crystal; space group; functional; perceptual lightness L*; a* (CIELAB colour); CIELAB b* (+ yellow, − blue); C*
cubic GaIrFeMn; F-43m; r2SCAN; 76; 3; -3; 4
orthorhombic PtPdCo; Cmcm; r2SCAN; 86; 0.00; 2; 2
tetragonal Ir2VTa5; P-4m2; r2SCAN; 84; -1; 0.00; 1
Zr2WIn; P4/mmm; r2SCAN; 76; 2; -2; 3
Ba5In4; C2/m; r2SCAN; 75; 1; 2; 2
orthorhombic FeMnB2; Pmn21; r2SCAN; 78; 1; 6; 6
orthorhombic NiLuGe; Pnma; r2SCAN; 74; 2; 6; 7
Ni6IrZn5; Immm; r2SCAN; 84; 0.00; 9; 9
tetragonal Au4AgPt4; I4/mmm; r2SCAN; 83; 1; 5; 5
tetragonal In3PtY4; P4/mmm; r2SCAN; 78; -1; -2; 3
orthorhombic Ag2LaSb2; Cmcm; r2SCAN+rVV10; 74; 2; -1; 3
trigonal Ti3CAsN; P-3m1; r2SCAN; 78; 3; 3; 4
tetragonal Sn3AgPt4Ca2; P-4m2; r2SCAN; 80; 3; 15; 15
tetragonal Zn6PdSr; P4/mmm; r2SCAN; 91; 0.00; 6; 6
cubic ordered Ga0.125Al0.875; Fm-3m; r2SCAN; 96; 0.00; -1; 1
cubic Zn2Ta3N; P4132; r2SCAN; 79; -1; 5; 5
monoclinic Cu2Sb (dicopper antimonide); C2/m; r2SCAN+rVV10; 84; 2; 5; 5
tetragonal InZnAg2; P4mm; r2SCAN; 89; 0.00; 0.00; 0.00
cubic SnGa2; Fd-3m; r2SCAN; 97; 0.00; 0.00; 0.00
orthorhombic Sn7Co2La3; Cmmm; r2SCAN; 78; -1; 2; 2
rhombohedral Ga2Ta5C3; R-3m; r2SCAN; 80; -1; 2; 2
orthorhombic Ga4Y; Imma; r2SCAN; 89; 0.00; 1; 1
orthorhombic ordered Mg0.5Zn0.5; Cmcm; r2SCAN; 91; -1; -3; 3
TbCu4Au; F-43m; r2SCAN; 76; -10; -5; 11
NaEuB12; Fm-3m; r2SCAN; 52; 0.00; -14; 14
tetragonal Al3Rh2V; P4/mmm; r2SCAN; 77; 0.00; 5; 5
hexagonal InHgNa; P-6m2; r2SCAN; 92; -6; 16; 17
tetragonal AgIrMg2; P4/mmm; r2SCAN; 83; 1; 12; 12
trigonal Sn2Ti3ScC2; P3m1; r2SCAN; 76; 1; 4; 4
monoclinic Zn2Ca2Ge; C2/m; r2SCAN; 75; 2; -2; 3
monoclinic ZnIrTi4; C2/m; r2SCAN; 82; -2; 7; 8
monoclinic BaSbP; P21/m; r2SCAN+rVV10; 75; 1; 8; 8